Calculated properties

Formula  Symmetry  Method  Average volume per atom [Å^3/atom]
cubic ordered Sc0.25Al0.75N  P-43m, #215  r2SCAN  11.4